| compound | space group | case | theory | remark | result |
|---|---|---|---|---|---|
| Ag2MgSnS4 | I-4 | at 300 K | r²SCAN | - | a-axis κph within one 100 nm crystallite 0.60 W/(m K); b-axis κph within one 100 nm crystallite 0.60 W/(m K); c-axis κph within one 100 nm crystallite 0.54 W/(m K) |
| MgZrMoO6 | P4_2nm | - | r²SCAN | has imaginary modes; without LO-TO splitting | highest-frequency Γ mode without LO–TO splitting 849 cm^-1 |
| AgScSe2 | P-3m1 | mobile electrons | r2SCAN + spin-orbit coupling | The undoped crystal's own electrons and holes change the coefficient by 10 μV/K or more up to 10¹⁸ per cm³ at 900 K, and the second set's often at heavier doping and lower temperature too. Those values hang on the gap, and on giving electrons and holes the same relaxation time. r2SCAN usually makes a gap too narrow. HSE06 gives these bands a gap of 1.38 eV | absolute Seebeck coefficient S(T = 900 K) at doping level N = 1e+18 cm⁻³ -383 uV/K; absolute Seebeck coefficient S(T = 900 K) at doping level N = 1e+19 cm⁻³ -519 uV/K; absolute Seebeck coefficient S(T = 900 K) at doping level N = 1e+20 cm⁻³ -330 uV/K; absolute Seebeck coefficient S(T = 900 K) at doping level N = 1e+21 cm⁻³ -158 uV/K |
| Sr3Al3Ge2SbO14 | P321 | holes | HSE06 + spin-orbit coupling | The holes are so heavy that they may hop rather than move in bands, which the calculation assumes | absolute Seebeck coefficient S(T = 300 K) at doping level N = 1e+18 cm⁻³ 748 uV/K; absolute Seebeck coefficient S(T = 300 K) at doping level N = 1e+19 cm⁻³ 550 uV/K; absolute Seebeck coefficient S(T = 300 K) at doping level N = 1e+20 cm⁻³ 354 uV/K; absolute Seebeck coefficient S(T = 300 K) at doping level N = 1e+21 cm⁻³ 166 uV/K |